Computed values

Compound, System, Theory, Remark, Bader charge of Cu (ground state) [e], "Bader charge of Cu (with the core hole, counting its charge) [e]"
clean Cu(111), "surface Cu atom (bonded to 9 Cu, and to N of the adsorbate; 0.2 Å above the adsorbate-free surface's top heavy atom; one of 2 alike) beside the adsorbed product of the step Ta(NMe2)5 → Ta(NMe2)4* + NMe2*, adsorption density 1.14 nm⁻²", r2SCAN on r2SCAN+rVV10 geometries, the product may have lower forms, 0.17, 0.67